First-principles data

one-shot HSE06 on r2SCAN+rVV10 orbitals and geometries gives a free-standing (111) film of 5 cation layers cut from polar orthorhombic (Pca21) ZrO2 (polar axis c, at +3% biaxial strain, with 1 × (OH⁻ added on the positive face and H⁺ added on the negative face) per 49 Å² cell) (remark: not checked against measurements; sensitive to the arrangement of H; the k-mesh can miss a band edge) an EA (bulk band edge, positive polar face) of 2.22 eV and a depth of the bulk conduction band minimum below the vacuum level of the negative polar face of 1.42 eV.

r2SCAN+rVV10 gives a vacuum-separated HfO2 (111) slab containing 5 cation planes and constructed from the non-centrosymmetric orthorhombic structure (space group Pca2_1) (polar along c, each face carrying 1 NH3 per 45 Å² surface cell) (remark: not checked against measurements; sensitive to the arrangement of H; the k-mesh can miss a band edge) an EA (bulk band edge, positive polar face) of 0.11 eV and a depth of the bulk conduction band minimum below the vacuum level of the negative polar face of 2.08 eV.